First-principles data

formula; symmetry; method; G-modulus [GPa]; Young's modulus E [GPa]
Li2NiMnTi2O8; C2/m, #12; r2SCAN+U; 71; 181